First-principles data

CaFe2O4-type BaDy2O4; DFT (r2SCAN) (remark: 4f moments left out); magnetic moment 0.00 μB per atom